YbCdGe (No. 157) by GGA-PBEsol (remark: doubtful: two programs disagree under PBEsol) => DOS within ~0.4 eV of EF 3.271 states/eV per atom
FeIr4Al3 (P4/mmm), neutral Al vacancy (site 3 of 3), 32-atom cell by rVV10 => DOS within ~0.4 eV of EF 0.388 states/eV per atom, spin polarisation near the Fermi level -25.45 %, net spin magnetisation per cell 17.21 μB, highest spin moment of any atom 3.178 μB
BaSrGa₂Al₂ (No. 99) by LDA => DOS within ~0.4 eV of EF 0.377 states/eV per atom
BaZn₂Ga₆ (No. 123), Li_Ga center (10-fold site), 1 in 24 by HSE => DOS within ~0.4 eV of EF 0.289 states/eV per atom
MoCo₈ (No. 139) by r²SCAN => DOS within ~0.4 eV of EF 1.003 states/eV per atom, spin polarisation near the Fermi level -28.36 %, highest spin moment of any atom 1.809 μB
ruthenium dinitride (RuN₂) (No. 58), Bi_Ru center, 1 in 8 by BLYP => DOS within ~0.4 eV of EF 0.431 states/eV per atom
Ba2Bi (I4/mmm) by rev-vdW-DF2 => DOS within ~0.4 eV of EF 0.640 states/eV per atom
RbEuS₂ (No. 166), P_S center, 1 in 14 by HISS (remark: doubtful: the run may have ended in a false, metastable or unconverged electronic or spin state) => DOS within ~0.4 eV of EF 0.101 states/eV per atom, spin polarisation near the Fermi level 99.93 %
Ta₂Mo₃CrC₆ (No. 156), B_C center (site 1 of 6), 1 in 24 by HISS => DOS within ~0.4 eV of EF 0.327 states/eV per atom
TaCu₂ (No. 191), Hf_Ta center, 1 in 12 by GGA-PBEsol => DOS within ~0.4 eV of EF 0.311 states/eV per atom
Sc₁₀FeRu (No. 2) by BEEF-vdW => DOS within ~0.4 eV of EF 1.229 states/eV per atom, energy relative to the composition-weighted average of Sc₅Fe and Sc₅Ru in their C2/m forms 2.293 meV/atom
Hf2Ti6C5 (Cm), neutral C vacancy (site 1 of 4), 26-atom cell by GGA-PBEsol => DOS within ~0.4 eV of EF 0.619 states/eV per atom